Simulation summary

## Ru substituting for Sc at the coincidence interface of Al3Sc(111) with N-terminated WC-type TaN(0001), one solute atom per 0.87 nm², matched at 1:4 surface cells, rotated by 0°, TaN strained by -1.6% and -1.6%
r2SCAN results
remark: not checked against measurements; an idealized interface, with no sites tried inside the TaN
ΔE_seg for the lowest-energy segregation site, bulk Al₃Sc substitutional reference (negative = attractive): -0.46 eV